Task: estimate the the study of adsorption in HSE06 (starting from r2SCAN's structures) result for the Hf5Ga2N3(0001) surface in R-3m.
Answer: HSE06 adsorption energy of CO -2.786 eV

Q: What does the study of adsorption in HSE06 (starting from r2SCAN+rVV10's structures) give for the SbPS4(001) surface in P-1?
A: The HSE06 adsorption energy of CO is -0.02 eV.

Q: What does the study of adsorption in HSE06 (starting from r2SCAN+rVV10's structures) give for the (110) surface of BiIn3Te2 in I4/mmm?
A: The HSE06 adsorption energy of CO is 0.00 eV.

Q: What does the study of adsorption in HSE06 (starting from r2SCAN+rVV10's structures) give for the VZn2N3(100) surface in Cmc2_1?
A: The HSE06 adsorption energy of CO is -0.35 eV.

Q: What does the study of adsorption in HSE06 (starting from r2SCAN+rVV10's structures) give for the (111) surface of Cs2SiCl6 in Fm-3m?
A: The HSE06 adsorption energy of CO is -0.06 eV.

Task: estimate the the study of adsorption in HSE06 (starting from r2SCAN's structures) result for the (102) surface of YCuAsO in P4/nmm.
Answer: HSE06 adsorption energy of CO -0.49 eV

Q: What does the study of adsorption in HSE06 (starting from r2SCAN's structures) give for the Sn2MnI6(0001) surface in P-31m?
A: The HSE06 adsorption energy of CO is -0.01 eV.

Q: What does the study of adsorption in HSE06 (starting from r2SCAN's structures) give for the (110) surface of SnGe2O6 in C2/c (slab: large)?
A: The HSE06 adsorption energy of CO is -1.13 eV.

Q: What does the study of adsorption in HSE06 (starting from r2SCAN's structures) give for the (100) surface of Gd3AlO in Pm-3m?
A: The HSE06 adsorption energy of CO is -3.30 eV.

Task: estimate the the study of adsorption in HSE06 (starting from r2SCAN's structures) result for the ZnPt2Hf(001) surface in Pmmn.
Answer: HSE06 adsorption energy of CO -0.955 eV

Q: What does the study of adsorption in HSE06 (starting from r2SCAN's structures) give for the Pt7TiCa2P3(001) surface in I-4m2 (slab: large)?
A: The HSE06 adsorption energy of CO is -1.459 eV.

Task: estimate the the study of adsorption in HSE06 (starting from r2SCAN's structures) result for the Rh14Ca5B10(010) surface in Fmmm.
Answer: HSE06 adsorption energy of CO -2.718 eV

Q: What does the study of adsorption in HSE06 (starting from r2SCAN+rVV10's structures) give for the (110) surface of AuSn5Se4 in I4/m (slab: large)?
A: The HSE06 adsorption energy of CO is -0.04 eV.

Task: estimate the the study of adsorption in HSE06 (starting from r2SCAN's structures) result for the IrNiSi(111) surface in F-43m.
Answer: HSE06 adsorption energy of CO -1.775 eV

Task: estimate the the study of adsorption in HSE06 (starting from r2SCAN+rVV10's structures) result for the GaMg2AgTe4(102) surface in I-42m.
Answer: HSE06 adsorption energy of CO -0.35 eV

Q: What does the study of adsorption in HSE06 (starting from r2SCAN+rVV10's structures) give for the CdAg2SiTeS3(010) surface in Cm?
A: The HSE06 adsorption energy of CO is -0.24 eV.

Q: What does the study of adsorption in HSE06 (starting from r2SCAN+rVV10's structures) give for the Hg2AgBSe4(110) surface in I-4?
A: The HSE06 adsorption energy of CO is -0.27 eV.

Task: estimate the the study of adsorption in HSE06 (starting from r2SCAN's structures) result for the InZn2AgS4(110) surface in I-4 (slab: large).
Answer: HSE06 adsorption energy of CO -0.43 eV

Task: estimate the the study of adsorption in HSE06 (starting from r2SCAN's structures) result for the (11-1) surface of Ag2InGaO4 in P2/m (slab: large).
Answer: HSE06 adsorption energy of CO -0.17 eV

Task: estimate the the study of adsorption in HSE06 (starting from r2SCAN+U's structures) result for the (010) surface of claudetite II (As2O3) in P21/c.
Answer: HSE06 adsorption energy of CO 0.02 eV

Task: estimate the the study of adsorption in HSE06 (starting from r2SCAN's structures) result for the (0001) surface of Na6In5SnSb6 in P31m (remark: on one of two sides that nearly tie).
Answer: HSE06 adsorption energy of CO -0.09 eV and ΔE_ads(H) − ΔE_ads(CO) (HSE06) 0.02 eV

Q: What does the study of adsorption in HSE06 (starting from r2SCAN+rVV10's structures) give for the (001) surface of InAsTe3 in P21/m?
A: The HSE06 adsorption energy of CO is 0.00 eV.

Task: estimate the the study of adsorption in HSE06 (starting from r2SCAN's structures) result for the (010) surface of Ti5B6 in Cmmm.
Answer: HSE06 adsorption energy of CO -3.738 eV

Q: What does the study of adsorption in HSE06 (starting from r2SCAN+rVV10's structures) give for the Tl2Te5(110) surface in C2/m?
A: The HSE06 adsorption energy of CO is -0.06 eV.